First-principles data

- monoclinic As7BrCu24PoS31 (space group Cm, no. 8): r²SCANh theoretical band gap 0.74 eV
- trigonal C5Pb2Sc2Zr4 (space group P-3m1, no. 164): DFT-r2SCAN density 7.35 g/cm³, cohesive energy 6.38 eV/atom, states at Fermi level 0.295 per eV per atom
- cubic Ca2Ge3Th2 (space group I2_13, no. 199), (211) slab: DFT-r2SCAN surface energy 1.08 J/m²
- Li2ZnSi2Te2Se4 (space group P1): DFT-HSE06 theoretical least direct gap 2.78 eV, theoretical band gap with spin-orbit coupling 2.37 eV